compound; space group; method; result
HgMgSSe; R3m, rhombohedral; r2SCAN; "NLO coefficient d_powder 45.4 pm/V; maximum second-order NLO coefficient d for co-polarized fundamental and SH waves 59.2 pm/V; Miller coefficient 0.259 pm/V"
Sr3CaHf4O12; Pm; r2SCAN; "NLO coefficient d_powder 0.27 pm/V; maximum second-order NLO coefficient d for co-polarized fundamental and SH waves 0.50 pm/V; Miller coefficient 0.009 pm/V"
MgIn2Te4 (magnesium indium telluride); P-42m, tetragonal; r2SCAN; "NLO coefficient d_powder 58.9 pm/V; maximum second-order NLO coefficient d for co-polarized fundamental and SH waves 80.5 pm/V; Miller coefficient 0.198 pm/V"
BeSiAsP; I212121; r2SCAN; "NLO coefficient d_powder 20.2 pm/V; maximum second-order NLO coefficient d for co-polarized fundamental and SH waves 27.6 pm/V; Miller coefficient 0.037 pm/V"
GeO5Sn3; P21, monoclinic; r2SCAN; "NLO coefficient d_powder 2.27 pm/V; maximum second-order NLO coefficient d for co-polarized fundamental and SH waves 3.16 pm/V; Miller coefficient 0.025 pm/V"
LaNb3O9; C2, monoclinic; r2SCAN; "NLO coefficient d_powder 9.57 pm/V; maximum second-order NLO coefficient d for co-polarized fundamental and SH waves 15.2 pm/V; Miller coefficient 0.124 pm/V"
tetracalcium phosphate (TTCP); -; r2SCAN; "NLO coefficient d_powder 0.09 pm/V; maximum second-order NLO coefficient d for co-polarized fundamental and SH waves 0.15 pm/V; Miller coefficient 0.015 pm/V"
chalcopyrite cadmium silicon arsenide; I-42d, tetragonal; r2SCAN; "NLO coefficient d_powder 110 pm/V; maximum second-order NLO coefficient d for co-polarized fundamental and SH waves 150 pm/V; Miller coefficient 0.097 pm/V"
ZnCN2; I-42d; r2SCAN; "NLO coefficient d_powder 0.21 pm/V; maximum second-order NLO coefficient d for co-polarized fundamental and SH waves 0.29 pm/V; Miller coefficient 0.014 pm/V"
AsCaMg2Sb; P3m1, trigonal; r2SCAN; "NLO coefficient d_powder 10.6 pm/V; maximum second-order NLO coefficient d for co-polarized fundamental and SH waves 13.7 pm/V; Miller coefficient 0.026 pm/V"
Ca4Fe3H22Mg4; P-43m, cubic; r2SCAN; "NLO coefficient d_powder 3.16 pm/V; maximum second-order NLO coefficient d for co-polarized fundamental and SH waves 4.32 pm/V; refractive index 2.086; Miller coefficient 0.084 pm/V"
InTe (indium monotelluride); R3m, rhombohedral; r2SCAN; "NLO coefficient d_powder 45.2 pm/V; maximum second-order NLO coefficient d for co-polarized fundamental and SH waves 65.6 pm/V; Miller coefficient 0.105 pm/V"
C6H3KN2O4; Cc; r2SCAN; "NLO coefficient d_powder 0.04 pm/V; maximum second-order NLO coefficient d for co-polarized fundamental and SH waves 0.06 pm/V; Miller coefficient 0.009 pm/V"
Cu4La4O4SSe3; P4mm, tetragonal; r2SCAN; "NLO coefficient d_powder 0.66 pm/V; maximum second-order NLO coefficient d for co-polarized fundamental and SH waves 0.79 pm/V; Miller coefficient 0.003 pm/V"
Bi10Ca2O17; P1, triclinic; r2SCAN; "NLO coefficient d_powder 2.45 pm/V; maximum second-order NLO coefficient d for co-polarized fundamental and SH waves 4.93 pm/V; Miller coefficient 0.029 pm/V"
AlInSe4Zn; I-4, tetragonal; r2SCAN; "NLO coefficient d_powder 21.2 pm/V; maximum second-order NLO coefficient d for co-polarized fundamental and SH waves 29.0 pm/V; Miller coefficient 0.148 pm/V"
Ga2Se3; I41md; r2SCAN; "NLO coefficient d_powder 4.50 pm/V; maximum second-order NLO coefficient d for co-polarized fundamental and SH waves 9.97 pm/V; Miller coefficient 0.046 pm/V"
LaMoO6Sc; P312, trigonal; r2SCAN; "NLO coefficient d_powder 1.93 pm/V; maximum second-order NLO coefficient d for co-polarized fundamental and SH waves 2.79 pm/V; Miller coefficient 0.036 pm/V"
GeMg3Te4; I-42m, tetragonal; r2SCAN; "NLO coefficient d_powder 4.09 pm/V; maximum second-order NLO coefficient d for co-polarized fundamental and SH waves 5.59 pm/V; Miller coefficient 0.024 pm/V"
HfP2Se6; R3, rhombohedral; r2SCAN; "NLO coefficient d_powder 6.07 pm/V; maximum second-order NLO coefficient d for co-polarized fundamental and SH waves 8.68 pm/V; Miller coefficient 0.025 pm/V"
Al5CuTe8; C2, monoclinic; r2SCAN; "NLO coefficient d_powder 31.6 pm/V; maximum second-order NLO coefficient d for co-polarized fundamental and SH waves 46.1 pm/V; Miller coefficient 0.104 pm/V"
CaN8Si6; Imm2, orthorhombic; r2SCAN; "NLO coefficient d_powder 1.47 pm/V; maximum second-order NLO coefficient d for co-polarized fundamental and SH waves 2.70 pm/V; Miller coefficient 0.042 pm/V"
LaTa7O19 (lanthanum heptatantalate); P-6c2, hexagonal; r2SCAN; "NLO coefficient d_powder 0.30 pm/V; maximum second-order NLO coefficient d for co-polarized fundamental and SH waves 0.44 pm/V; Miller coefficient 0.004 pm/V"
ordered Mg0.5Hg0.5Te; P-4m2, tetragonal; r2SCAN; "NLO coefficient d_powder 73.4 pm/V; maximum second-order NLO coefficient d for co-polarized fundamental and SH waves 100 pm/V; Miller coefficient 0.222 pm/V"